DFT results

With LDA, we obtain for the AbbA BccB-to-AbbA CaaC sliding path of the Se-Ga-Ga-S-S-Ga-Ga-Se (bottom to top) Ga2SSe bilayer of GaSe-type layers (stacking sequence read from the bottom up, capital letters denote anions) (remark: the same calculation in r2SCAN+rVV10 missed its lab check) a width of a shear domain wall (Frenkel-Kontorova model) of 4.03 nm.

Calculations on MoSSe bilayer sliding from AbA BcB to AbA CaC stacking, lower layer S-Mo-Se and upper layer Se-Mo-S from the bottom (under a normal load of 2 GPa, stacking sequence read from the bottom, uppercase = anion) with LDA (remark: the same calculation in r2SCAN+rVV10 missed its lab check) yield a width of a shear domain wall (Frenkel-Kontorova model) of 2.76 nm.

Calculations on a bilayer of BiTeCl (Cl-Bi-Te from the bottom) on BiTeCl (Te-Bi-Cl from the bottom) sliding from AbC AcB to AbC BaC stacking (stacking sequence read from the bottom up, capital letters denote anions) with optB86b-vdW (remark: the same calculation in r2SCAN+rVV10 missed its lab check; sensitive to the choice of valence shells) yield a width of a shear domain wall (Frenkel-Kontorova model) of 2.57 nm.

Calculations on a bilayer of BiTeI (I-Bi-Te from the bottom) on BiTeI (Te-Bi-I from the bottom) sliding from AbC AcB to AbC BaC stacking (stacking sequence read from the bottom up, capital letters denote anions) with optB86b-vdW (remark: the same calculation in r2SCAN+rVV10 missed its lab check; sensitive to the choice of valence shells) yield a width of a shear domain wall (Frenkel-Kontorova model) of 3.03 nm.

With rev-vdW-DF2, we obtain for an antiparallel bilayer of Bi2Te3 sliding from AbCaB CbAcB to AbCaB AcBaC stacking (stacking sequence read from the bottom up, capital letters denote anions) (remark: the same calculation in r2SCAN+rVV10 missed its lab check; sensitive to the choice of valence shells) a width of a shear domain wall (Frenkel-Kontorova model) of 3.07 nm.

Calculations on a bilayer of ZrSSe (Se-Zr-S from the bottom) on ZrSSe (S-Zr-Se from the bottom) sliding from AbC AcB to AbC BaC stacking (stacking sequence read from the bottom up, capital letters denote anions) with rev-vdW-DF2 (remark: the same calculation in r2SCAN+rVV10 missed its lab check; sensitive to the choice of valence shells) yield a width of a shear domain wall (Frenkel-Kontorova model) of 4.20 nm.